Calculated properties

[GGA-PBEsol] orthorhombic ruthenium diboride, O_B, 1 in 16: substitution energy = 0.58 eV